Simulation summary

[PBE] TaNb2WC2 (P3m1), neutral C vacancy (next to 3 Nb and 3 Ta), 24-atom cell: mean radial displacement of the defect's first coordination shell (positive outward) = 0.029 Å, maximum host-atom displacement = 0.036 Å
[PBEsol] Ge7C (Cm), (0 1 0) slab, 3.8 Å slab: E_vac − E_VBM = 4.92 eV
[PBEsol] MoGeSi (I4mm), neutral Mo vacancy, 27-atom cell, from the pure elements: formation energy E_f = 3.18 eV
[r²SCAN+rVV10] Ta2AsP (Pc) (remark: doubtful: it includes the strain energy of another functional's geometry): mixing enthalpy with respect to I41md TaAs and I41md TaP = 19.41 meV per atom
[PBE] Hf2ZrSe2S3Te, freestanding sheet: ⟨dNN⟩ = 2.613 Å, z_max − z_min of the atomic positions = 3.474 Å, cell parameter a = 3.755 Å, b = 19.46 Å, average distance from S to its 3 nearest neighbors = 2.551 Å, average distance from Se to its 3 nearest neighbors = 2.699 Å
[WC] D023-ZrGa3 (I4/mmm), (1 0 0) slab, 6.0 Å slab: vacuum work function = 4.09 eV
[BLYP] vacancy-ordered double perovskite cesium hexabromoplatinate, (1 1 0) slab, 15.0 Å slab: E_vac − E_VBM = 6.12 eV
[PBE] SnGe2Se2Te (P3m1), (11-20) slab, 4.1 Å slab: electron affinity χ = 3.88 eV
[r2SCAN] KSnAs, (10-10) film, about 7 Å thick: electron affinity χ = 2.72 eV
[r2SCAN] MnNiAlSi (F-43m): electronic DOS in a window of about ±0.2 eV centered on the Fermi energy = 0.463 states/eV per atom, average Fermi velocity = 2.874 10⁵ m/s, spin polarisation in the vicinity of the Fermi level = 64.98 %, max. atomic spin moment ms = 0.281 Bohr magnetons
[PBEsol] hcp lanthanum, (10-10) slab, 9.5 Å slab: vacuum work function = 3.12 eV [observed: La (α, hexagonal, P63/mmc): work function = 3.5 eV]
[HSE06@PBE] LiAgAu2I8 (P-1): computed largest eigenvalue gap in the neighborhood of the Fermi level = 2.131 eV, computed HOMO-LUMO gap = 0.930 eV
[PET-OMAD-S (machine-learned potential)] diamond-cubic germanium (Fd-3m): bulk modulus K = 63 GPa [observed: bulk modulus = 76.8 GPa]
[CHGNet 0.3.0 (machine-learned potential)] L12 Ag3Mg, (1 1 1) slab, 9.6 Å slab: surface energy per unit area = 0.37 J/m2
[PBEsol] Ti2VCN2 (P3m1), neutral Va_{N} center (next to 6 Ti), 24-atom supercell: electronic DOS in a window of about ±0.4 eV centered on the Fermi energy = 0.474 states/eV per atom
[PBE] SnGe2SiO8 (C2): harmonic average of the effective mass of holes over crystal directions = 3.685 m_0, mixing enthalpy with respect to C2 Ge3SiO8 and C2 Sn3SiO8 = -2.267 meV per atom